DFT results

Q: What does GAM give for the (11-20) face of hexagonal In1 Pd2 Sr1 [P6_3/mmc, No. 194] (film thickness 9.2 Å) (remark: doubtful: it includes the strain energy of another functional's geometry)?
A: The surface formation energy is 0.62 J/m2.

Task: estimate the vdW-DF-C09 result for the (100) face of tetragonal Hf1 Nb2 Si2 [P4/mbm, No. 127] (film thickness 3.4 Å) (remark: doubtful: it includes the strain energy of another functional's geometry).
Answer: surface formation energy 3.12 J/m2

Task: estimate the PBEsol+D3(BJ) result for the (11-20) face of trigonal Mg2 Pb1 S3 [P-3m1, No. 164] (film thickness 9.5 Å) (remark: doubtful: it includes the strain energy of another functional's geometry).
Answer: surface formation energy 1.07 J/m2

Task: estimate the PBEsol+U result for the (100) face of high-pressure UO3 (film thickness 13.0 Å).
Answer: surface formation energy 0.68 J/m2

Task: estimate the MACE-MPA-0 (machine-learned potential) result for the (11-20) face of rhombohedral Ni5 Pt3 [R3m, No. 160] (film thickness 4.0 Å).
Answer: surface formation energy 2.02 J/m2

Task: estimate the DFT-r2SCAN result for the (111) face of cubic O2 W1 [Fm-3m, No. 225] (film thickness 14.1 Å).
Answer: surface formation energy 1.11 J/m2

Q: What does vdW-DF-cx give for the (101) surface of BaSc2As2 [I4/mmm] (12.5 Å film) (remark: doubtful: it includes the strain energy of another functional's geometry)?
A: The surface formation energy is 1.06 J/m2.

Task: estimate the optB88-vdW result for the (110) face of tetragonal In1 Pt1 Y2 [P4/mmm, No. 123] (film thickness 10.0 Å) (remark: doubtful: it includes the strain energy of another functional's geometry).
Answer: surface formation energy 1.14 J/m2

Task: estimate the SG4 result for the (001) face of orthorhombic Ge2 La1 Pt1 [Cmcm, No. 63] (film thickness 4.4 Å) (remark: doubtful: it includes the strain energy of another functional's geometry).
Answer: surface formation energy 1.25 J/m2

Q: What does DFT-PBEsol give for the (110) face of tetragonal Hf4 N4 V1 [I4/m, No. 87] (film thickness 4.9 Å)?
A: The surface formation energy is 3.01 J/m2.

Q: What does DFT-HSE06 give for the (010) face of monoclinic Hf1 P6 Y5 [C2/m, No. 12] (film thickness 5.9 Å) (remark: doubtful: it includes the strain energy of another functional's geometry)?
A: The surface formation energy is 1.63 J/m2.

Task: estimate the AM05 result for the (100) face of orthorhombic Hf1 Nb1 O8 Ti2 [Cmmm, No. 65] (film thickness 9.9 Å) (remark: doubtful: it includes the strain energy of another functional's geometry).
Answer: surface formation energy 0.97 J/m2